DFT results

formula; system; theory; remark; result
Mg_6 on single-layer WSe₂; lowest-energy 3D or upright configuration; r2SCAN+rVV10; -; "shortest intracluster Mg–Mg distance 2.91 Å; shortest bond length to surface Se 2.88 Å; sum of the Hirshfeld spin moments of the cluster atoms 0.0 Bohr magnetons; adhesion energy of the cluster to the support, without cluster relaxation energy (positive = attractive) 1.87 eV"
Mg_3 cluster on bare TaN(100) with a distorted cubic structure of the substrate; most stable isomer lying flat on the surface; PBEsol; a soft, vacancy-free slab, unlike the real crystal; "shortest intracluster Mg–Mg distance 3.08 Å; shortest bond length to surface N 2.15 Å; sum of the Hirshfeld spin moments of the cluster atoms 0.0 Bohr magnetons; adhesion energy of the cluster to the support, without cluster relaxation energy (positive = attractive) 4.56 eV"
adsorbed Mg cluster of size n = 5 on W(110); lowest-energy 3D or upright configuration; r2SCAN+rVV10; -; "shortest intracluster Mg–Mg distance 2.89 Å; shortest bond length to surface W 2.82 Å; Σq_Bader over the cluster atoms 4.00 e; sum of the Hirshfeld spin moments of the cluster atoms 0.0 Bohr magnetons; adhesion energy of the cluster to the support, without cluster relaxation energy (positive = attractive) 9.19 eV"
a 3-atom Mg cluster on graphene; lowest heaped or upright form; r2SCAN+rVV10; the heaped form may be barely stable, or a saddle; "shortest intracluster Mg–Mg distance 3.25 Å; shortest bond length to surface C 3.82 Å; Σq_Bader over the cluster atoms 0.10 e; sum of the Hirshfeld spin moments of the cluster atoms 0.0 Bohr magnetons; adhesion energy of the cluster to the support, without cluster relaxation energy (positive = attractive) 0.28 eV"
6-atom magnesium cluster on the (111) surface of silicon, each top Si atom capped by one H; lowest-energy 3D or upright configuration; r2SCAN+rVV10; -; "shortest intracluster Mg–Mg distance 2.89 Å; shortest bond length to surface H 2.16 Å; sum of the Hirshfeld spin moments of the cluster atoms 0.0 Bohr magnetons; adhesion energy of the cluster to the support, without cluster relaxation energy (positive = attractive) 0.91 eV"